Simulation summary

Q: What does rMS-RPBEl give for As1 Au1 Pb1 (space group P3m1, trigonal)?
A: The density of states N(E) averaged over approximately E_F ± 0.2 eV is 0.182 states/eV per atom.

Q: What does r2SCAN meta-GGA give for Ag1 Au3 Ta6 (space group Amm2, orthorhombic)?
A: The volume per atom is 17.5 Å3/atom.

Task: estimate the r2SCAN meta-GGA result for Br5 Cs2 Hf1 I1 (space group I4mm, tetragonal).
Answer: volume per atom 38.5 Å3/atom

Q: What does DFT (PBEsol) give for As2 In1 Na1 O7 (space group C2, monoclinic) (remark: doubtful)?
A: The harmonic average of the effective mass of holes over crystal directions is 3.171 m₀.